Calculated properties

| Compound | Symmetry | System | Theory | Remark | Result |
|---|---|---|---|---|---|
| orthorhombic Bi3SnO7 | C2221 | - | optB88-vdW | - | computed bandgap energy 0.00 eV |
| IrNi8 | I4/mmm | - | optB88-vdW | - | net magnetization 0.62 μB/atom |
| trigonal Bi4Cd5Sr | P-3m1 | uniaxial [11-20] strain of +0.5% | r²SCAN | - | mean transverse strain ε_trans -0.186 % |
| hexagonal HgSe | P63mc | with the lattice vectors of HgS | r²SCAN | - | mean nearest-neighbour distance 2.571 Å; mean bond length between the Se site and its 4 nearest neighbours 2.572 Å |
| W4N3 | Cmmm | - | r2SCAN-L | - | density of states within about 0.2 eV of the Fermi energy 0.369 states/eV per atom |
| tetragonal Co3Cr | I4/mmm | - | PBEsol+DMFT | - | largest screened d-shell local moment in the paramagnetic phase 0.472 Bohr magnetons; largest instantaneous d-shell magnetic moment 2.063 Bohr magnetons; mass enhancement factor 1.641 |
| orthorhombic Ga2NiLu | Cmcm | - | GGA-PBEsol | - | cell volume per atom 16.0 Å³/atom |
| monoclinic HgCd2S2Te | Cm | - | optB86b-vdW | doubtful: it includes the strain energy of another functional's geometry | formation energy per atom -0.41 eV/atom |
| triclinic Cu4SiGeS6 | P1 | - | DD-PBE0 | - | computed bandgap energy 1.12 eV |
| tetragonal Sc2MgGeN4 | I-42m | uniaxial [100] strain of -1.5% | MACE-MPA-0 (machine-learned potential) | - | cell volume per atom 13.5 Å³/atom |
| cubic SnCuPtSc | F-43m | - | HSE | doubtful: it includes the strain energy of another functional's geometry | formation energy per atom -0.83 eV/atom |
| SnGeSc4S8 | R3m | on the lattice of SnGeSc4Se8 | HSE | - | electron effective mass 0.95 m₀ |